Calculated properties

ωB97M-V//ωB97X-D3(BJ) run on gaseous CH3CH2CH2CH2CH2CH2CH2CH2S (remark: not checked against measurements) finished: adiabatic ionization potential with rearrangement of the cation = 6.54 eV
HSE06 ΔSCF on r²SCAN geometries run on amorphous InGaZnO4 of low density (5.24 g/cm³), Ga atom (with a share of the trapped electrons; neighbours O at 1.89, 1.97 and 2.03 Å; nearest metal Zn at 2.46 Å; 2.71 Å from the defect) at interstitial H (charge -1; as a hydroxyl; nearest metals In at 2.6 Å, In at 2.6 Å, Ga at 2.7 Å, Ga at 2.8 Å and In at 2.8 Å) (remark: not checked against measurements; a learned potential made the glass; metals trap two of the electrons, and in HSE06 such forms are almost never as stable as charge +1; without the cell's charged background, about 0.2 eV higher per unit of positive charge) finished: core-electron binding energy shift ΔCEBE of Ga 2p from the Ga mean in the defect-free film = -0.45 eV
PBEsol ΔSCF on r²SCAN+rVV10 geometries run on bare TiN(100), surface Ti atom (bonded to 5 N, and to Cl of the adsorbate; level with the adsorbate-free surface's top heavy atom) beside reacted SiMe3Cl (split into C3H9Si (on N and Ti) and Cl (on Ti)), coverage 0.86 per nm² (remark: its lab check passed, but had no case like this; its calibration, in a metal, may not carry over; other products may be lower) finished: Ti 2p3/2 core-level binding energy (CLBE, Fermi-level reference, aligned to one measured peak) = 455.10 eV
a collision-limit estimate on ωB97M-V//PBE0-D3(BJ) run on gas-phase reaction PCl2(SMe) → PCl2 + SMe (remark: not checked against measurements) finished: upper bound on log10(k∞/s⁻¹) at 200 °C = -10.0, upper bound on log10(k∞/s⁻¹) at 300 °C = -5.0, upper bound on log10(k∞/s⁻¹) at 400 °C = -1.5
scalar-relativistic r²SCAN run on an isolated pair of neutral Li and Ir atoms, lowest electronic state found finished: gap from the lowest to the next electron configuration found with the atoms 1.1 Å apart = 0.86 eV, gap from the lowest to the next electron configuration found with the atoms 1.2 Å apart = 0.11 eV, gap from the lowest to the next electron configuration found with the atoms 1.3 Å apart = 0.60 eV, gap from the lowest to the next electron configuration found with the atoms 1.6 Å apart = 0.78 eV, gap from the lowest to the next electron configuration found with the atoms 1.8 Å apart = 0.40 eV, gap from the lowest to the next electron configuration found with the atoms 2 Å apart = 0.23 eV
ωB97M(2)//PBE0-D3(BJ) run on gas-phase reaction Zn(OiPr)2 → ZnH(OiPr) + Me2CO (remark: not checked against measurements) finished: reaction enthalpy ΔH_r at T = 298 K = 72.6 kJ mol⁻¹
PBEsol ΔSCF on HSE06 geometries run on amorphous ZrO2 on an amorphous Al2O3 substrate, O atom (bonded to 4 Zr at 2.18 to 2.44 Å; 2.1 Å into the amorphous ZrO2 from the interface) in a stack (remark: atoms' shifts narrowly missed their lab check; one small model of the interface) finished: ΔE_B(O 1s) referenced to the average line position inside the a-ZrO2 layer = 0.10 eV, initial-state ΔBE(O 1s) vs. mean line in the a-ZrO2 interior = 0.20 eV, core-hole screening contribution to the O 1s shift with respect to the average line in the interior of the amorphous ZrO2 = -0.10 eV
rev-vdW-DF2 run on one B atom filling a monovacancy 2.5 Å beneath the Cu(110) surface (remark: this method missed its lab check on pure metals; reference state: a whole plane shifted sideways, so it may depend on the slab's size) finished: E_seg (vs. equivalent site 3.7 Å deep, negative when this site is preferred) = -0.10 eV
r²SCAN+rVV10 run on SiCl4 adsorbed on chlorinated monoclinic HfO2(-111), with 2.3 terminal Cl and 6.9 bridging Cl per nm², coverage 0.76 per nm², intact finished: min. nonbonded d(Cl···Cl), adsorbate-surface = 3.48 Å, largest Si-Cl bond length change, adsorbed minus free molecule = 0.005 Å
rev-vdW-DF2 run on one B atom filling a monovacancy 3.1 Å beneath the W(100) surface, structural relaxation displaces boron from the site (remark: this method missed its lab check on pure metals) finished: E_subst for B replacing W, with μ(B) = E(BH3, gas) − (3/2)E(H2, gas) and μ(W) = E(solid W) per atom = 1.23 eV, E_seg (vs. equivalent site 4.6 Å deep, negative when this site is preferred) = -0.68 eV
r²SCAN-D4//ωB97X-D3(BJ) run on the gas-phase protolysis BCl3 + HI → BCl2I + HCl (remark: the same calculation in ωB97M-V missed its lab check on activation energies) finished: activation enthalpy at 298 K relative to the separated reactants on the singlet surface = 84.2 kJ mol⁻¹
r²SCAN+rVV10 + transition-state theory with a kT/h prefactor run on regular C-C bond site near the 4H-SiC/SiO2 interface (polar (0001)/(000-1) faces, model 4), 1.1 Å into the 4H-SiC from interface 1, the Si face, (0001), of 4H-SiC against SiO2, total charge 0, reaction: C-C + HCl → C-Cl + H-C (remark: one path at one site in one model; not checked against measurements) finished: lg(k_f/s⁻¹), ZPE-corrected, at 125 °C = -44.1, lg(k_f/s⁻¹), ZPE-corrected, at 400 °C = -20.6
ωB97M(2)//PBE0-D3(BJ) run on gas-phase reaction GeH3(SMe) → GeH2 + MeSH (remark: not checked against measurements) finished: reaction enthalpy ΔH_r at T = 298 K = 191.7 kJ mol⁻¹
ωB97X-D3(BJ) run on gaseous IrOBr3⁺, doublet, cation of: tribromooxoiridium finished: widest angle at iridium between Ir–Br and Ir–O bonds = 119 degrees
r²SCAN ΔSCF on HSE06 geometries run on Al2O3 on In0.5Ga0.5As(001) with As termination, O atom (bonded to 3 Al at 1.77 to 1.90 Å; 1.6 Å into the amorphous Al2O3 from the interface) in a stack (remark: atoms' shifts narrowly missed their lab check; one small model of the interface; the alloy is an ordered stand-in) finished: ΔE_B(O 1s) referenced to the average line position inside the a-Al2O3 layer = -0.55 eV
LDA on r²SCAN+rVV10 geometries run on free-standing HfO2 slab (parent phase: polar orthorhombic Pca21, orientation: (001), cation layers: 6), polar axis [001], (1×2) slab, 2 OH⁻/H⁺ adsorbed on the positive/negative faces and 1 Hf-site Zr per 52 Å² cell, dopants in the first cation layer of the positively polarized face (remark: not checked against measurements; sensitive to the arrangement of H) finished: vacuum-level step change ΔΔE_vac (doped minus undoped, positive minus negative side of the polarisation) = 0.01 eV